Calculated properties

| Crystal | System | Functional | Remark | Maximum cross-section σ$_{max}$ of the 1st of 4 O K-edge absorption peaks [Mb] | O K-edge XAS intensity at the top of peak 2 of 4 (as a cross section) [Mb] | O K-edge XANES intensity at the top of peak 3 of 4 (as a cross section) [Mb] | Absolute height of the 4th of 4 oxygen K-edge XAS peaks [Mb] |
|---|---|---|---|---|---|---|---|
| amorphous phase of InGaZnO$_{4}$ (270 K/ps quench) | O atom (neighbours Ga at 1.80 Å (which has 4 O), Ga at 1.88 Å (5 O), In at 2.05 Å (6 O)), pristine, quenched model 4, 1 eV broadening, energies calibrated against the measured ZnO peak | LAK with a full core hole on r2SCAN geometries | not checked against measurements; a learned potential made the glass | 1.13 | 0.68 | 0.40 | 0.41 |